DFT results

[DD-PBE0 on HSE06 geometries] monoclinic HfO2 [P21/c, #14], F-Ca pair (F_O–Ca_Hf), charge 0, spin 1/2, on the O site with 3 Hf at a mean 2.08 Å, about C1 symmetry, nucleus: Ca with 1 F at 2.23 Å and 6 O at 2.25 to 2.38 Å, part of the defect, 2.35 Å from the atom with the most spin (remark: this charge is never the stable one): local spin population from Voronoi analysis = 0.015 electrons
[PBEsol on HSE06 geometries] HfZrO4 [Pc], N on O's site next to W on Hf's site, polar orthorhombic phase, Hf and Zr in alternate (001) planes, charge 0, spin 1/2, on the O site with 2 Hf and 1 Zr at a mean 2.11 Å, about C1 symmetry, nucleus: Hf with 7 O at 2.02 to 2.31 Å, 3.77 Å from the atom with the most spin: local spin population from Voronoi analysis = 0.005 electrons
[PBEsol on HSE06 geometries] 3C-SiC [F-43m], Fe on Si's site, 3C polytype, charge 0, spin 2, about C3v symmetry, nucleus: Si with 4 C at 1.88 to 1.89 Å, 3.07 Å from the atom with the most spin, mean of 3 alike (remark: may be spin-contaminated): local spin population from Voronoi analysis = 0.019 electrons
[DD-PBE0 on HSE06 geometries] diamond cubic Si [Fd-3m], Bi on Si's site next to a vacancy of Si, charge -1, spin 1, about C3v symmetry, nucleus: Si with 3 Si at 2.34 Å and 1 Bi at 2.71 Å, 4.51 Å from the atom with the most spin, mean of 3 alike: local spin population from Voronoi analysis = 0.050 electrons
[PBEsol on HSE06 geometries] diamond-cubic Ge [Fd-3m, #227], substitutional Pt (Pt_Ge), at the measured lattice, charge +1, spin 1/2, about C3v symmetry, nucleus: Pt with 4 Ge at 2.41 Å, part of the defect and with the most spin (remark: sensitive to the k-mesh): local spin population from Voronoi analysis = 0.199 electrons
[r²SCAN on HSE06 geometries] alpha-GaN, F-Mn pair (F_i–Mn_Ga), charge +1, spin 1, about Cs symmetry, nucleus: Mn with 1 F at 1.85 Å and 4 N at 1.87 to 1.91 Å, part of the defect and with the most spin (remark: may be spin-contaminated): local spin population from Voronoi analysis = 2.342 electrons